Computed values

- wurtzite CdSe (P63mc), +3% uniaxial strain along [0001]: PBE+D3 energy difference ΔE with respect to the unstrained lattice 4.054 meV atom⁻¹, applied uniaxial stress (σ > 0 for tension) 1.661 GPa
- InGaPSb (R3m, #160), -0.5% biaxial strain in the (0001) plane: r2SCAN+D3(BJ)-ATM energy difference ΔE with respect to the unstrained lattice 0.574 meV atom⁻¹, ⟨σ∥⟩ (tension positive) -0.660 GPa
- PbSnSeTe (P4/mmm, #123), +3% uniaxial strain along [100]: AM05 energy difference ΔE with respect to the unstrained lattice 4.341 meV atom⁻¹, applied uniaxial stress (σ > 0 for tension) 1.562 GPa
- NaLiAg2In4S8 (C2), +4.5% biaxial strain in the (001) plane: PBE (remark: doubtful: it includes the strain energy of another functional's geometry) energy difference ΔE with respect to the unstrained lattice 5.180 meV atom⁻¹